DFT results

We ran PBEsol on VRuCoPt [Pmmm, no. 47] and found that its electronic density of states near the Fermi level (within about 0.4 eV) is 0.843 states/eV per atom.
When V4Pt [R-3m, no. 166] is calculated with RPA@r2SCAN, the ΔH_f is -0.32 eV per atom.
When Hf3Nb3Si2 [R32, no. 155] (superlattice with a 1 + 1 repeat) is calculated with r2SCAN, the D_calc is 10.13 g cm⁻³, the mean nearest-neighbour distance is 2.678 Å, the a is 7.383 Å, the cell length c is 9.063 Å, the mean nearest-neighbour (NN) distance of niobium for a coordination number of 14 is 3.029 Å and the mean nearest-neighbour (NN) distance of hafnium for a coordination number of 14 is 3.043 Å.
We ran EAM (force field) on Ta4CoNi [Cmme, no. 67] (superlattice with a 1 + 1 repeat) and found that its average volume per atom is 15.6 Å^3/atom.
When Zr2InN [R-3m, no. 166] is calculated with MS0 (remark: doubtful: it includes the strain energy of another functional's geometry), the ΔH_f is -1.14 eV per atom.
When Be4IrAl [F-43m] is calculated with PET-OMat-S (machine-learned potential), the incompressibility is 191 GPa.
When TaAsP [Cm] is calculated with PBEsol, the ΔH_f is -0.63 eV per atom.
We ran PBEsol+U on YErPd2As2P2 [P4mm] (1 + 1 superlattice) and found that its maximum spin magnetic moment on a single atom is 2.976 Bohr magnetons.